Calculated properties

* Pb4Sn2S2Te3Se in C2: PET-OMat-S (machine-learned potential) (remark: doubtful: the cell and its end members may not have kept one structure) formation energy referenced to the Imm2 phases of Pb2SnSSe2 and Pb2SnSTe2 5.681 meV per atom